Calculated properties

At the r2SCAN+rVV10//rev-vdW-DF2 level, the formation of N₂* and O* from N₂O* on the Mo(110) slab with Cp preadsorbed at a surface density of 2.3 nm⁻² (1.75 nm² cell) (remark: the same calculation in rev-vdW-DF2 missed its lab check on clean surfaces' barriers; an adsorbed state may be short-lived; it may split as it lands) shows a transition-state energy relative to the adsorbed reactant of 0.05 eV.

According to RPBE//rev-vdW-DF2, CH₃CH(CH₃)NCHCHNC(CH₃)CH₃* dissociation to CH₃C(CH₃)NCHCH* + CH₃CH(CH₃)N* on Ni₂Al₃(10-11)-Al has a transition-state energy relative to the adsorbed reactant of 1.14 eV.

At the r2SCAN+rVV10//rev-vdW-DF2 level, N₂O* dissociation to N₂* and O* on Ru(0001) with 1.9 preadsorbed methylcyclopentadienyl groups per nm² (1.59 nm² cell) (remark: the same calculation in rev-vdW-DF2 missed its lab check on clean surfaces' barriers) shows a transition-state energy relative to the adsorbed reactant of 0.21 eV, a transition-state energy relative to the separately adsorbed products of 3.10 eV and an E_TS relative to the gas-phase reactant of -1.39 eV.

According to rev-vdW-DF2, the reaction SiCl* → Cl* + Si* on Si-terminated NiSi2(111) precovered with 15.6 Si per nm² (1.15 nm² cell) (remark: this method missed its lab check on clean surfaces' barriers; the surface itself rearranges; the barrier may be too high, as the path starts above the reactants' lowest state) has a transition-state energy relative to the adsorbed reactant of 0.88 eV and a transition-state energy relative to the separately adsorbed products of 0.74 eV.